At the optB86b-vdW level, LuOCl (lutetium oxide chloride) [Pmmn] shows a theoretical band gap of a free layer of 5.18 eV.

When SrTa2O6 (Pnma) is measured, the band gap is 4.4 eV (orthorhombic). According to HSE, SrTa$_{2}$O$_{6}$ (strontium metatantalate) [Pnma] has a theoretical least direct gap of 4.91 eV and a theoretical band gap with spin-orbit coupling of 4.89 eV.